Calculated properties

We ran r2SCAN+rVV10 on triclinic C$_{7}$H$_{9}$ClN$_{4}$O in P$\bar{1}$, No. 2 and found that its quadrupole coupling size (Cl) is 6.11 MHz and its highest NQR line (Cl) is 3.19 MHz.

We ran r2SCAN meta-GGA on rhombohedral B2 H8 K1 Na1 in R$\bar{3}$m, No. 166 and found that its nearest neighbours (B–H) is 1.22 Å, its nearest neighbours (Na–H) is 2.40 Å and its nearest neighbours (K–H) is 2.75 Å.